* zinc-blende InP [F-43m], N on P's site next to O on P's site, charge 0, Cs symmetry, local vibrational mode: the 5th highest of 6: r²SCAN fraction of the mode's kinetic energy localized on the defect's O atom 0.90, fractional contribution to the mode's kinetic energy from the larger contributor of 2 indium atoms 2.21 Å from the defect's oxygen 0.02, fractional contribution to the mode's kinetic energy from the smaller contributor of 2 indium atoms 2.21 Å from the defect's oxygen 0.02, displacement angle θ relative to ⟨110⟩ (defect O) 1 deg
* isolated neutral Ni–Zn atom pair, lowest electronic state found, relative to the separated-atom limit: scalar-relativistic r²SCAN (remark: not checked against measurements) pair interaction energy at an interatomic distance of 0.25 Å 8791.3 eV, pair interaction energy at an interatomic distance of 0.3 Å 5706.4 eV, pair interaction energy at an interatomic distance of 0.35 Å 3908.9 eV, pair interaction energy at an interatomic distance of 0.4 Å 2630.6 eV, pair interaction energy at an interatomic distance of 0.45 Å 1805.1 eV, pair interaction energy at an interatomic distance of 0.5 Å 1274.5 eV
* vacuum-separated HfO₂ (101) slab containing 12 cation planes and constructed from the non-centrosymmetric orthorhombic structure (space group Pca2_1), P_s along c, 1 × (OH⁻ on the + face, H⁺ on the − face) adsorbed per cell of area 36 Å²: r²SCAN+rVV10 (remark: not checked against measurements; sensitive to the arrangement of H; the k-mesh can miss a band edge) bulk-referenced electron affinity (positive polarization face) 1.47 eV, electron affinity from the bulk CBM at the negative polar surface 1.07 eV
* ZrVP [Pnma], r2SCAN structure, axes b < a < c: HSE06 + Boltzmann transport with a constant relaxation time (remark: the same calculation in r2SCAN missed its lab check on Hall coefficients for a constant mean free path; the mean Hall coefficient's sign depends on the scattering that is assumed) ordinary low-field Hall coefficient R_H for B ∥ a at 295 K (negative for electrons) 3.96 ×10⁻¹⁰ m³/C, ordinary low-field Hall coefficient R_H for B ∥ b at 295 K (negative for electrons) -5.76 ×10⁻¹⁰ m³/C, ordinary Hall coefficient R_0 in the low-field limit (T = 295 K, H ∥ c, negative for electrons) -5.30 ×10⁻¹⁰ m³/C, orientationally averaged weak-field ordinary Hall coefficient at 295 K -2.37 ×10⁻¹⁰ m³/C
* polar dissociation of an isolated Si₂HCl₅ molecule by electron impact to isomerized SiCl₃SiHCl⁺ and Cl⁻, parent molecule: pentachlorodisilane: ωB97M-V//ωB97X-D3(BJ) (remark: not checked against measurements) thermodynamic threshold energy at 0 K 8.49 eV
* Zr replacing a host Hf atom at the head-to-tail 90° domain wall lying in the (011) plane of orthorhombic Hf₀.₅Zr₀.₅O₂ (Pca2_1, No. 29), a twin that exchanges b and c, by the operation (a,c,b), cations ordered in planes that alternate along a, charge 0, defect at (0, 0, 0) of the non-polar parent's cell, one defect per 75 Å² of wall: PBEsol on r²SCAN+rVV10 geometries (remark: not checked against measurements) defect–domain-wall binding energy (positive = attractive) 0.002 eV, abs(ΔE) between the two domains 0.000 eV
* non-crystalline HfO₂ layer over a non-crystalline InGaZnO₄ underlayer, Ga atom (bonded to 4 O at 1.83 to 1.85 Å; 5.9 Å into the amorphous InGaZnO4 from the interface) in a stack: r²SCAN ΔSCF on HSE06 geometries (remark: atoms' shifts narrowly missed their lab check; one small model of the interface) ΔE_B(Ga 2p) referenced to the average line position inside the a-InGaZnO₄ layer -0.14 eV
* a single Ru adatom on bare NiAl(110), unreacted with the surface: RPBE (remark: the same calculation in r2SCAN+rVV10 missed its lab check) energy required to remove the adatom from the surface to vacuum as a free atom 3.90 eV